Simulation summary

r²SCAN gives hexagonal MgAu4Al2 intermetallic (P63/mmc, #194) a quadrupole coupling size (Al) of 6.60 MHz and a highest NQR line (Al) of 1.98 MHz. r2SCAN+U predicts that Na2CaMnAl2(PO4)2(OH)2F4 (P-1) has a quadrupole coupling size (Ca) of 2.08 MHz, a highest NQR line (Ca) of 0.409 MHz, a field gradient Vzz (Mn) of -3.29 ×10²¹ V/m², a field gradient's asymmetry (Mn) of 0.38, a quadrupole coupling size (Mn) of 26.2 MHz and a highest NQR line (Mn) of 7.66 MHz. r²SCAN predicts that tetragonal Ta4VRu3 intermetallic (P4/mmm, #123) has a quadrupole coupling size (V) of 0.402 MHz and a highest NQR line (V) of 0.086 MHz. r2SCAN+rVV10 gives monoclinic C14H18Cl4MoN2 (C2/m, #12) a quadrupole coupling size (Mo) of 8.79 MHz, a highest NQR line (Mo) of 2.64 MHz, a field gradient Vzz (Cl) of 9.72 ×10²¹ V/m², a field gradient's asymmetry (Cl) of 0.45, a quadrupole coupling size (Cl) of 19.2 MHz and a highest NQR line (Cl) of 9.91 MHz. r²SCAN predicts that hexagonal vanadium molybdenum gallium carbide VMoGaC (P-6m2, #187) has a quadrupole coupling size (Mo) of 1.06 MHz, a highest NQR line (Mo) of 0.317 MHz and a field gradient Vzz (C) of -0.01 ×10²¹ V/m². r2SCAN+rVV10 gives C15H14N2OS (P-1) a quadrupole coupling size (S) of 32.2 MHz and a highest NQR line (S) of 18.6 MHz. r²SCAN predicts that tetragonal barium palladium copper germanide Ba2Pd3CuGe4 (P-4m2, #115) has a quadrupole coupling size (Cu) of 7.08 MHz and a highest NQR line (Cu) of 3.54 MHz. r²SCAN gives hexagonal TiCuIn intermetallic (P63/mmc, #194) a quadrupole coupling size (Cu) of 7.26 MHz, a highest NQR line (Cu) of 3.64 MHz, a field gradient Vzz (In) of 13.5 ×10²¹ V/m², a field gradient's asymmetry (In) of 0.01, a quadrupole coupling size (In) of 252 MHz and a highest NQR line (In) of 42.0 MHz.